DFT results

YGa6Al5 (Cmmm) was studied in r²SCAN, where its PDOS(E_F) of yttrium 4d orbitals per eV per atom of Y equals 0.60, its PDOS(E_F) of gallium 4s orbitals per eV per atom of Ga equals 0.11, its PDOS(E_F) of gallium 4p orbitals per eV per atom of Ga equals 0.27 and its PDOS(E_F) of aluminum 3p orbitals per eV per atom of Al equals 0.22.

Co8Al (I4/mmm) was studied in r²SCAN, where its PDOS(E_F) of cobalt 3d orbitals per eV per atom of Co equals 0.53 and its PDOS(E_F) of aluminum 3p orbitals per eV per atom of Al equals 0.23.

Ca2LaGaN (P4/mmm) was studied in r²SCAN, where its PDOS(E_F) of calcium 3d orbitals per eV per atom of Ca equals 0.32, its PDOS(E_F) of lanthanum 5d orbitals per eV per atom of La equals 0.90, its PDOS(E_F) of lanthanum 4f orbitals per eV per atom of La equals 0.059, its PDOS(E_F) of gallium 4s orbitals per eV per atom of Ga equals 0.022, its PDOS(E_F) of gallium 4p orbitals per eV per atom of Ga equals 1.76 and its PDOS(E_F) of nitrogen 2p orbitals per eV per atom of N equals 0.043.

BaIrZn2Sn (P4/mmm) was studied in r²SCAN, where its PDOS(E_F) of barium 5d orbitals per eV per atom of Ba equals 1.23, its PDOS(E_F) of iridium 5d orbitals per eV per atom of Ir equals 0.67, its PDOS(E_F) of zinc 3d orbitals per eV per atom of Zn equals 0.007, its PDOS(E_F) of tin 5s orbitals per eV per atom of Sn equals 0.017 and its PDOS(E_F) of tin 5p orbitals per eV per atom of Sn equals 0.57.